Calculated properties

[SCAN] Ru3Co in Imm2: magnetic moment per atom = 0.30 Bohr magnetons per atom
[GGA-PBE] Sr2GeMnO6 in P-3m1, at 1.5 GPa (remark: not the ground state): magnetic moment per atom = 0.30 Bohr magnetons per atom
[GGA-PBE] HfZrFe2Al2 in P-62m: magnetic moment per atom = 0.00 Bohr magnetons per atom
[MS2] Al3V2As3 in R32, spins ferromagnetic: magnetic moment per atom = 0.38 Bohr magnetons per atom
[PBE+D3(BJ)] monoclinic IrNiCl6 in C2, monoclinic: magnetic moment per atom = 0.13 Bohr magnetons per atom
[PBE+U] tetragonal RhGdC2 in P4_1, tetragonal: magnetic moment per atom = 1.77 Bohr magnetons per atom
[PBE+U] LiYCo6O8 in R3: magnetic moment per atom = 0.00 Bohr magnetons per atom
[GGA-PBE] orthorhombic CoRhFe2 in Cmmm, orthorhombic, +1.5% (100) biaxial strain: magnetic moment per atom = 2.14 Bohr magnetons per atom
[GGA-PBEsol] layered MnLi2O3 in C2/m, monoclinic, +1.5% [100] uniaxial strain, lateral dimensions fixed (remark: not the ground state): magnetic moment per atom = 0.50 Bohr magnetons per atom
[PW91] Sr2RuNbO6 in P4/mmm, -1% uniaxial strain along [110]: magnetic moment per atom = 0.12 Bohr magnetons per atom
[GGA-PBE] Fe3Co2Pd5 in C2/m: magnetic moment per atom = 1.45 Bohr magnetons per atom
[GGA-PBEsol] tetragonal Ni3Co3FeMn in P4mm, tetragonal, +1.5% (001) biaxial strain: magnetic moment per atom = 1.37 Bohr magnetons per atom
[GGA-PBE] RuNiF6, sheet (remark: not the ground state): magnetic moment per atom = 0.50 Bohr magnetons per atom
[GGA-PBEsol] SrFeOTe in Cmcm: magnetic moment per atom = 0.73 Bohr magnetons per atom
[PBE+U] monoclinic AgMn3V4O12 in C2/m, monoclinic: magnetic moment per atom = 0.90 Bohr magnetons per atom
[r²SCAN] Ti3Mn3InP in Amm2 (remark: doubtful): magnetic moment per atom = 0.49 Bohr magnetons per atom
[LDA+U] TiTaO4 in Cmmm, at 10 GPa: magnetic moment per atom = 0.08 Bohr magnetons per atom
[GGA-PBEsol] tetragonal SnNiLa2O6 in P4/mmm, tetragonal, same cell size and shape as La2NiGeO6: magnetic moment per atom = 0.05 Bohr magnetons per atom
[GGA-PBEsol] rhombohedral FeMnO3 in R3c, rhombohedral: magnetic moment per atom = 1.40 Bohr magnetons per atom
[r²SCAN] orthorhombic CrCoF5 in Cmcm, orthorhombic: magnetic moment per atom = 0.86 Bohr magnetons per atom
[rev-vdW-DF2] hexagonal ReWTe4 in P-6m2, hexagonal: magnetic moment per atom = 0.07 Bohr magnetons per atom
[GGA-PBE] rhombohedral ScMn2BiO6 in R3, rhombohedral, -2.4% (0001) biaxial strain: magnetic moment per atom = 0.80 Bohr magnetons per atom
[DFT-LDA] orthorhombic TiFeBiPbO6 in Imm2, orthorhombic, (100) plane strained biaxially by -1.5%, remaining dimensions unchanged: magnetic moment per atom = 0.50 Bohr magnetons per atom
[PW91] orthorhombic TiV2HfO8 in Cmm2, orthorhombic: magnetic moment per atom = 0.17 Bohr magnetons per atom
[HSEsol] monoclinic Mn2SeTe in Cm, monoclinic: magnetic moment per atom = 0.00 Bohr magnetons per atom
[r²SCAN+rVV10] WMo2VSe8 in P-6m2, +1.5% biaxial strain in the (0001) plane, other dimensions held: magnetic moment per atom = 0.08 Bohr magnetons per atom
[GGA-PBEsol] MoVS4, two-dimensional structure, same cell size and shape as WMoS4: magnetic moment per atom = 0.09 Bohr magnetons per atom
[GGA-PBE] ferrite (Fe), +2% (001) biaxial strain: magnetic moment per atom = 2.23 Bohr magnetons per atom; vs experiment: unstrained Fe (bcc, Im-3m): saturation moment per atom 2.2 μB (0 K)
[GGA-PBEsol] tetragonal CrZrN2 in P4/mmm, tetragonal: magnetic moment per atom = 0.71 Bohr magnetons per atom
[GGA-PBE] monoclinic Fe3Mn in C2/m, monoclinic, -1% (001) biaxial strain (remark: doubtful): magnetic moment per atom = 0.74 Bohr magnetons per atom
[LDA+U] monoclinic FeNa4O3 in Cc, monoclinic, +2% uniaxial strain parallel to [001]: magnetic moment per atom = 0.50 Bohr magnetons per atom
[r²SCAN] MnFe2Ni9 in P-3m1, +1.5% biaxial strain in the (0001) plane: magnetic moment per atom = 1.35 Bohr magnetons per atom